Calculated properties

rhombohedral barium hexafluorohafnate (BaHfF6) in #166 | r2SCAN | effective mass of conduction electrons within the a–b plane: 1.2 m_0 | m_e*[001]: 1.0 m_0
Na4ZnP6O18·6H2O in P-1 | r2SCAN | conduction-band effective mass at 3° from [110]: 0.52 m_0 | conduction-band effective mass at 17° from [1−10]: 0.53 m_0 | electron effective mass in a direction tilted 14 degrees from the perpendicular to the ab plane: 0.55 m_0
EuPSe3 in P21/c | r²SCAN+rVV10 | m_e* at 10° from the (100) plane normal: 0.53 m_0 | effective electron mass at 10° to the c direction: 1.9 m_0 | electron effective mass along [010]: 2.8 m_0
K2CeInBr8 in P2/m | r²SCAN+U | electron effective mass along [010]: 0.91 m_0 | conduction-band effective mass at 18° from [101]: 1.8 m_0 | conduction-band effective mass at 17° from [10−1]: 8.0 m_0
tetragonal BaAg2O2 in #141 | r2SCAN | effective mass of conduction electrons within the a–b plane: 2.1 m_0 | m_e*[001]: 0.38 m_0
monoclinic Tl4GeS4 in #9 | r²SCAN+rVV10 | m_e* at 19° from the (100) plane normal: 0.51 m_0 | electron effective mass along [010]: 0.71 m_0 | effective electron mass at 19° to the c direction: 0.86 m_0
monoclinic Na2Sr3NpO6 in #12 | r2SCAN | effective electron mass in the a direction: 41 m_0
monoclinic Ba2PbF8 in #8 | r2SCAN | effective electron mass at 4° to the c direction: 0.77 m_0 | m_e* at 4° from the (100) plane normal: 1.2 m_0 | electron effective mass along [010]: 2.1 m_0
monoclinic ZnN2H4Te in #4 | r²SCAN+rVV10 | m_e* at 4° from the (100) plane normal: 0.29 m_0 | electron effective mass along [010]: 0.42 m_0 | effective electron mass at 4° to the c direction: 2.1 m_0
YBiSe3 in R3m | r²SCAN+rVV10 | effective mass of conduction electrons within the a–b plane: 0.31 m_0 | m_e*[001]: 1.1 m_0
orthorhombic ordered InI0.25Br0.75 in #65 | r²SCAN+rVV10 | effective electron mass in the a direction: 0.28 m_0 | electron effective mass along [010]: 0.29 m_0 | m_e*[001]: 0.32 m_0
orthorhombic Cs2MnGaS4 in #70 | r²SCAN+rVV10 | m_e*[001]: 1.1 m_0 | effective electron mass in the a direction: 1.4 m_0 | electron effective mass along [010]: 2.1 m_0